Calculated properties

* RhPt₆Ag₃ [#156]: MACE-MPA-0 (machine-learned potential) bulk modulus 176 GPa